Al2SeS in P-6m2, on the lattice of Ga2SeS; PBE+D3; B0: 35 GPa
Sc2PbSnO6 in R3; MACE-MPA-0 (machine-learned potential); B0: 138 GPa